Calculated properties

BuSH adsorbed on Ru(0001), with a full layer of H in fcc hollows, coverage 0.99 per nm², intact
functional: r2SCAN+rVV10
Bader charge on the adsorbate (net, positive for electron loss): 0.07 e
Φ(with adsorbate) − Φ(without adsorbate): -0.54 eV

cyclo-C(CC)CHCH(O)CHCHCH adsorbed on Mo(111)
functional: rev-vdW-DF2
Bader charge on the adsorbate (net): -2.54 e
Δφ on adsorption at 1.2 nm² per adsorbate: -0.16 eV
highest unscaled harmonic adsorbate frequency ω$_{max}$: 3087 cm⁻¹